Computed values

Crystal & Space group & System & Method & Remark & Result \\
\hline
a-In-Ga-O (cation ratio In:Ga = 3:1) & - & O atom (bonded to 4 In; 3.57 Å from the defect) at an O vacancy holding one H (charge +1; as H on metal; the missing O was bonded to 4 In; nearest metals In at 1.9 Å, In at 2.3 Å, In at 2.6 Å, In at 2.8 Å and In at 3.3 Å) & HSE06 on r2SCAN geometries & such values missed their lab check; a learned potential made the glass & C_Q (e²qQ/h) of ¹⁷O -2.85 MHz \\
TiB₂ & P6/mmm & germanium interstitial & r²SCAN & not checked against measurements; may not be converged with the cell's size; it pushes an atom of B off its site & solution energy of Ge relative to bulk Ge 9.87 eV \\